## CO adsorbed on a-Si₂N₂O (1.7 NH₂ nm⁻², 3.4 OH nm⁻², 3.4 NH nm⁻²), associative (non-dissociative) adsorption at 0.85 nm⁻²
RPBE-D3//r2SCAN+rVV10 results
remark: not checked against measurements; one small patch, and a learned potential made the glass; the surface is metastable, as it has a lower form; at best metastable, as a reacted form is lower in r2SCAN+rVV10
adsorption energy (negative if bound): -0.22 eV

## fluorinated m-HfO₂(-111) slab with 18.3 F atoms per nm² of surface, surface Hf atom (bonded to 3 O and 4 F, and to O of the adsorbate; 2.1 Å below the adsorbate-free surface's top heavy atom) beside intact adsorbed iPrOH, adsorbed at an areal density of 0.76/nm²
PBEsol ΔSCF on r2SCAN+rVV10 geometries results
remark: its lab check passed, but had no case like this; the surface is metastable, as it has a lower form; its calibration, in a metal, may not carry over; a bond of the surface opens; less sure for a transition metal in a compound
core-level Hf 4f7/2 binding energy (from the vacuum level of the adsorbate-free surface, calibrated to one measured line): 24.22 eV

## gaseous PtI4, name: platinum tetraiodide
binary-encounter-Bethe (BEB) theory on Hartree-Fock orbitals with an ωB97M-V threshold results
remark: not checked against measurements; its ionization threshold is unsure; Hartree-Fock's electronic state may differ from DFT's
total electron-impact ionization cross section at 70 eV: 24.6 Å²
total electron-impact ionization cross section at 100 eV: 22.8 Å²
total electron-impact ionization cross section at 200 eV: 17.0 Å²
total electron-impact ionization cross section at 500 eV: 9.52 Å²
total electron-impact ionization cross section at 1000 eV: 5.67 Å²

## wurtzite zinc monoxide, point defect Y_Zn, charge +1, atom: O with 4 Zn at 2.00 to 2.06 Å and 1 Y at 2.97 Å, 3.0 Å from the defect
r2SCAN ΔSCF results
remark: such values missed their lab check
core-level O 1s binding-energy shift (relative to the perfect crystal): 0.57 eV
initial-state part of the O 1s shift (relative to the perfect crystal): 0.68 eV
final-state (screening) part of the O 1s shift (relative to the perfect crystal): -0.11 eV

## gaseous AuCl(OH2)
PBE0-D3(BJ) results
dipole moment: 7.55 D
HOMO energy: -7.16 eV
calculated HOMO-LUMO gap: 5.33 eV
zero-point energy: 69.0 kJ/mol
standard entropy at 298 K: 311 J/(mol K)
harmonic wavenumber of the strongest infrared band: 527 cm-1

## 5-coordinate surface site on α-AlF₃(01-12), reaction Al* + 3 F* + SiH4(g) → Al vacancy + AlHF2(g) + SiH3F(g) at a top Al atom (originally bonded to 5 F), 1.92 nm² surface cell
r2SCAN+rVV10 results
remark: this method missed its lab check on which materials etch
overall reaction energy per atom removed: 6.16 eV

## otherwise H-covered Si(110), band of the symmetric Si-Cl stretch of Cl bonded to Si (one mode per cell) at the reacting site after the step SiH2Cl2(g) → SiHCl2* + H* (at two bonded surface atoms (bare Ge and bare Ge)), 1.3 nm² cell
rev-vdW-DF2 results
remark: not checked against measurements; the product may have lower forms
infrared intensity (per cell, field normal to the surface): 37 km/mol

## dipolar dissociation (DD) channel e⁻ + GeF₄(NH₃) → F⁻ + [GeF₃(NH₃)]⁺ + e⁻ (gas phase)
B2GP-PLYP-D3(BJ)//ωB97X-D3(BJ) results
remark: not checked against measurements
thermochemical threshold energy at 0 K: 8.90 eV